Calculated properties

## La7Mn5Os4O24 (P1)
DFT (r2SCAN) results
E_f: -2.50 eV per atom

## Sc6Nb3C8 (P1)
DFT (r2SCAN) results
density ρ: 4.88 g/cm3
energy above the convex hull of competing phases: 32 meV/atom
cohesive energy E_c: 6.83 eV per atom
electronic DOS g(E_F): 0.16 per eV per atom

## YMnFeO4 (C2/m)
DFT (r2SCAN) results
calculated direct band gap: 0.46 eV

## SrGe2 (Pnma)
hybrid DFT (HSE06) results
calculated energy band gap: 0.73 eV

## BaB2C2 (P4/mbm)
DFT (r2SCAN) results
density ρ: 4.57 g/cm3
energy above the convex hull of competing phases: 32 meV/atom
cohesive energy E_c: 6.23 eV per atom
electronic DOS g(E_F): 0.04 per eV per atom

## InAl2P3 (Cc)
DFT (r2SCAN) results
density ρ: 3.29 g/cm3
energy above the convex hull of competing phases: 3 meV/atom
cohesive energy E_c: 3.92 eV per atom

## KGd(CO3)2 (Pmc21), (001) surface
DFT (r2SCAN) results
surface energy γ: 0.50 J/m²

## LaNiO3 (R-3c)
DFT (r2SCAN) results
largest atomic magnetic moment: 0.98 Bohr magnetons
saturation magnetisation μ_0M_s: 0.21 T
modulus of the electron spin polarization P(E_F): 100 %
magnetic energy difference ΔE = E_other − E_FM (lowest-energy other order): 12 meV per magnetic atom

## SrNb2Se4 (Cmm2)
r2SCAN+rVV10 results
modulus of elasticity in shear: 38 GPa
Young modulus: 96 GPa

## La3Tl (Pm-3n)
DFT (LDA) results
E_f: -0.21 eV per atom

## Ti3TaAl8 (I4/mmm)
a learned potential, on a structure that the potential relaxed and DFT didn't results
mean atomic volume of the structure optimised with a machine-learned potential and not with DFT: 15.94 Å^3/atom
ΔE_f with both energy and relaxation from an ML potential instead of DFT: -0.329 eV per atom
ΔE_MLIP vs. competing phases (MLIP-relaxed, not DFT-relaxed): 73 meV/atom

## PtTh2N2 (P-3m1)
r2SCAN+D4 results
modulus of elasticity in shear: 51 GPa
Young modulus: 136 GPa

## Y7Cu16TaO32 (C2)
r2SCAN+U results
E_f: -1.94 eV per atom

## Sc2TeO6 (P321)
r2SCAN+rVV10, averaged at 300 K results
average hole effective mass: 10.40 mₑ

## USiSe (I4/mmm)
DFT (r2SCAN) results
E_f: -1.00 eV per atom

## MgTi4C2N3 (R-3m)
DFT (r2SCAN) results
cell volume per atom: 9.9 Å^3/atom